Simulation summary

compound, case, theory, remark, result
a-In–Ga–Zn–O with cation ratio In:Ga:Zn = 5:1:6, "O atom (of a hydroxyl; neighbours In at 2.10 Å (which has 4 O), In at 2.26 Å (6 O); H at 0.979 Å; 0.98 Å from the defect) at interstitial H (charge +1; as a hydroxyl; nearest metals Zn at 2.5 Å, Zn at 2.6 Å, In at 2.6 Å, In at 2.6 Å and In at 2.8 Å)", r2SCAN meta-GGA, "such values missed their lab check; a learned potential made the glass; the sign means little, as η is near 1", ¹⁷O quadrupole coupling constant (C_Q) 6.41 MHz; asymmetry ηQ of the quadrupole coupling tensor 0.88
amorphous In-Ga-Zn oxide (In:Ga:Zn = 2:1:2), "O atom (bonded to 1 In and 2 Ga at 1.86 to 2.15 Å), defect-free, quenched sample 1", LAK on r²SCAN geometries, such values missed their lab check; a learned potential made the glass, ¹⁷O quadrupole coupling constant (C_Q) 3.72 MHz
In2O3 with an amorphous structure, "O atom (bonded to 4 In at 2.15 to 2.55 Å), quenched, defect-free, sample ID 2", r²SCAN with semicore states, such values missed their lab check; a learned potential made the glass, ¹⁷O quadrupole coupling constant (C_Q) 2.68 MHz
underdense amorphous InGaZnO4 of density 5.24 g/cm³, "O atom (bonded to 2 In, 1 Ga and 1 Zn; 2.68 Å from the defect) at an O vacancy holding one H (charge -1; as H on metal; the missing O was bonded to 2 In, 1 Ga and 1 Zn; nearest metals Zn at 1.8 Å, Ga at 1.9 Å, In at 2.0 Å, In at 2.6 Å and In at 3.8 Å)", HSE06 on r²SCAN geometries, "such values missed their lab check; a learned potential made the glass; it may ionize in a larger cell; metals trap two of the electrons, and in HSE06 such forms are almost never as stable as charge +1", ¹⁷O quadrupole coupling constant (C_Q) 3.35 MHz
a-In–Ga–Zn–O with cation ratio In:Ga:Zn = 2:1:1, "O atom (bonded to 3 In and 1 Zn; 3.44 Å from the defect) at an O vacancy (charge 0; the missing O was bonded to 2 In, 1 Ga and 1 Zn; nearest metals Zn at 1.4 Å, In at 2.3 Å, In at 2.4 Å, Ga at 2.4 Å and Zn at 3.5 Å)", LAK on r²SCAN geometries, such values missed their lab check; a learned potential made the glass; it may ionize in a larger cell, ¹⁷O quadrupole coupling constant (C_Q) 2.21 MHz
amorphous oxide of In and Ga in the atomic ratio 1:1, "O atom (bonded to 3 In and 1 Ga; 3.58 Å from the defect) at interstitial H (charge -1; as H on metal; nearest metals Ga at 1.7 Å, In at 2.0 Å, Ga at 2.7 Å, In at 3.3 Å and In at 3.3 Å)", HSE06 on r²SCAN geometries, "such values missed their lab check; a learned potential made the glass; usually not the lowest form at this charge; the sign means little, as η is near 1", ¹⁷O quadrupole coupling constant (C_Q) 2.23 MHz
Ga2O3 with an amorphous structure, "O atom (bonded to 3 Ga; 3.04 Å from the defect) at an O vacancy (charge 0; the missing O was bonded to 3 Ga; nearest metals Ga at 1.5 Å, Ga at 1.7 Å, Ga at 2.0 Å, Ga at 2.8 Å and Ga at 3.1 Å)", LAK on r²SCAN geometries, such values missed their lab check; a learned potential made the glass, ¹⁷O quadrupole coupling constant (C_Q) 5.69 MHz
a-In–Ga–Zn–O with cation ratio In:Ga:Zn = 3:1:2, "O atom (bonded to 2 In, 1 Ga and 1 Zn; 3.04 Å from the defect) at interstitial H (charge -1; as H on metal; nearest metals Zn at 1.8 Å, In at 1.8 Å, Ga at 2.3 Å, Zn at 2.6 Å and In at 3.5 Å)", r2SCAN meta-GGA, such values missed their lab check; a learned potential made the glass; usually not the lowest form at this charge, ¹⁷O quadrupole coupling constant (C_Q) 2.15 MHz; asymmetry ηQ of the quadrupole coupling tensor 0.37
amorphous oxide of In and Ga in the atomic ratio 2:1, "O atom (bonded to 3 In; 2.70 Å from the defect) at interstitial H (charge -1; as H on metal; nearest metals In at 1.9 Å, In at 1.9 Å, In at 2.8 Å, In at 3.0 Å and In at 3.3 Å)", r2SCAN meta-GGA, such values missed their lab check; a learned potential made the glass; usually not the lowest form at this charge; includes a lasting rearrangement of the glass, ¹⁷O quadrupole coupling constant (C_Q) 5.69 MHz; asymmetry ηQ of the quadrupole coupling tensor 0.26
amorphous oxide of In and Zn in the atomic ratio 1:3, "O atom (bonded to 1 In and 3 Zn; 3.13 Å from the defect) at an O vacancy (charge 0; the missing O was bonded to 2 In and 2 Zn; nearest metals Zn at 1.6 Å, Zn at 1.8 Å, In at 1.9 Å, In at 2.8 Å and Zn at 2.9 Å)", LAK on r²SCAN geometries, such values missed their lab check; a learned potential made the glass, ¹⁷O quadrupole coupling constant (C_Q) 3.43 MHz
a-In–Ga–Zn–O with cation ratio In:Ga:Zn = 4:2:3, "O atom (bonded to 1 In, 1 Ga and 1 Zn; 2.79 Å from the defect) at an O vacancy (charge 0; the missing O was bonded to 2 In, 1 Ga and 1 Zn; nearest metals In at 1.7 Å, Zn at 1.9 Å, In at 2.5 Å, Ga at 2.6 Å and Zn at 3.5 Å)", HSE06 on r²SCAN geometries, such values missed their lab check; a learned potential made the glass; it may ionize in a larger cell, ¹⁷O quadrupole coupling constant (C_Q) 5.32 MHz
amorphous oxide of In and Zn in the atomic ratio 5:1, "O atom (bonded to 4 In; 3.07 Å from the defect) at interstitial H (charge +1; as a hydroxyl; nearest metals In at 2.5 Å, In at 2.7 Å, In at 2.8 Å, In at 2.8 Å and In at 2.9 Å)", r2SCAN meta-GGA, such values missed their lab check; a learned potential made the glass, ¹⁷O quadrupole coupling constant (C_Q) -2.25 MHz; asymmetry ηQ of the quadrupole coupling tensor 0.56